Calculated properties

r²SCAN+SOC predicts that a neutral Ba vacancy (site 3 of 3) in KBa3Nb4O12 [P4/mmm, No. 123] (40-atom cell, from the pure elements) (remark: doubtful) has a formation enthalpy of 3.65 eV. GGA-PBEsol predicts that a neutral interstitial N atom in LaNi6Ge4 [P-6m2, No. 187] (33-atom cell, from the pure elements) has a formation enthalpy of 1.33 eV. GGA-PBEsol predicts that a neutral In-on-Zr antisite defect in Sc5ZrIn4 [P4/mmm, No. 123] (40-atom cell, from the pure elements) has a formation enthalpy of -0.71 eV. GGA-PBEsol gives a neutral Al vacancy (site 1 of 3) in ordered In0.25Al0.75P [R3m, No. 160] (32-atom cell, from the pure elements) a formation enthalpy of 4.70 eV. HSE predicts that a neutral Ge vacancy in WMoGeSi3 [P4/mmm, No. 123] (48-atom cell, from the pure elements) (remark: doubtful: it includes the strain energy of another functional's geometry) has a formation enthalpy of 2.77 eV. r²SCAN gives a neutral Ag-on-K antisite defect in KAgC2 [P4/mmm, No. 123] (32-atom cell, from the pure elements) a formation enthalpy of 3.00 eV. PET-OMat-S (machine-learned potential) gives a neutral Ni vacancy (site 1 of 5) in CrNi14Cu [P4/mmm, No. 123] (32-atom cell, from the pure elements) a formation enthalpy of 1.47 eV. MACE-MPA-0 (machine-learned potential) predicts that a neutral native O interstitial in KAgCO3 [Pcca, No. 54] (24-atom cell, from the pure elements) has a formation enthalpy of 1.10 eV. r²SCAN+D3(BJ) gives a neutral C interstitial in CuN3C3H4Cl [P-1] (24-atom cell, from the pure elements) a formation enthalpy of 3.39 eV. r²SCAN predicts that a neutral Pt-on-Y antisite defect in Y2Pt3AgGe4 [P-4m2, No. 115] (30-atom cell, from the pure elements) has a formation enthalpy of 3.99 eV. HSE predicts that a neutral Si-on-Sn antisite (next to 4 Sn) in SiSn [P2/m] (24-atom cell, Sn-rich) (remark: doubtful: it includes the strain energy of another functional's geometry) has a formation enthalpy of -0.61 eV. MACE-MPA-0 (machine-learned potential) predicts that a neutral Ti vacancy (site 1 of 2) in TaTi3C4 [Cmmm, No. 65] (32-atom cell, from the pure elements) (remark: doubtful: the cell's symmetry or starting geometry may have kept it from a lower structure) has a formation enthalpy of 7.04 eV. SCAN+rVV10 gives a neutral native Cs interstitial in Cs2MgCdP2 [P-4m2, No. 115] (24-atom cell, from the pure elements) (remark: doubtful: it includes the strain energy of another functional's geometry) a formation enthalpy of 3.64 eV. r²SCAN-L predicts that a neutral Mg vacancy in MgCdO2 [I-42d] (32-atom cell, from the pure elements) (remark: doubtful: it includes the strain energy of another functional's geometry) has a formation enthalpy of 8.76 eV. DFT-LDA gives a neutral As-on-Sb antisite (next to 4 In) in In2Al2AsSb3 [P-4m2] (32-atom cell, from the pure elements) (remark: doubtful: it includes the strain energy of another functional's geometry) a formation enthalpy of -0.13 eV. HSE gives a neutral Al vacancy in SrMgIn2Al [I-4m2, No. 119] (25-atom cell, from the pure elements) (remark: doubtful: it includes the strain energy of another functional's geometry) a formation enthalpy of 1.51 eV.